{"compound": "orthorhombic ZnHoCsSe3", "space_group": "Cmcm", "method": "r2SCAN+rVV10 and r2SCAN", "strongest infrared line [cm-1]": 129, "strongest infrared line's intensity [km/mol]": 325, "total infrared intensity [km/mol]": 969, "highest polar longitudinal frequency [cm-1]": 246}
{"compound": "tetragonal CrFeMgO4", "space_group": "P4122", "method": "r2SCAN+U and HSE06", "strongest infrared line [cm-1]": 430, "strongest infrared line's intensity [km/mol]": 1082, "total infrared intensity [km/mol]": 5022, "highest polar longitudinal frequency [cm-1]": 706}